Compound; Case; Functional; Nuclear quadrupole coupling constant (NQCC) of gallium-69 [MHz]; η; Site spin magnetisation (Voronoi-cell integration) [electrons]; Local s-channel spin population (PAW-sphere projection) [electrons]; p contribution to the site's PAW-sphere spin magnetisation [electrons]; Integrated d spin density inside the atomic PAW sphere [electrons]
alpha-GaN; H–Mn defect pair (H_i–Mn_Ga), charge +1, spin 2, about Cs symmetry, nucleus: Ga with 4 N at 1.94 to 2.02 Å, 4.45 Å from the atom with the most spin; HSE; 18.5; 0.04; 0.014; 0.004; 0.010; 0.001